Calculated properties

formula	case	theory	vacuum work function [eV]
ordered Hf0.5Zr0.5O2	(010)-oriented film, approximately 7 Å in thickness, {100}-oriented in the parent tetragonal frame, sulfur in place of the outermost oxygen	revTPSS	4.3